DFT results

When the Σ5 (310)[001] symmetric tilt grain boundary in CsCl-type NiAl (pulled along its normal at 0 K with the lateral lattice held, 112-site bicrystal 5.7 Å across at its narrowest with boundaries 13 Å apart, 450 eV cutoff, strain counted from the clean bicrystal's length) is calculated with DFT (r2SCAN), the most-stretched Ni–Ni bond length at peak stress is 3.12 angstrom, the largest empty-sphere radius at the maximum stress, measured to nuclear centres is 2.3 angstrom and the largest in-plane relative displacement of adjacent atoms at the maximum stress is 0.3 angstrom.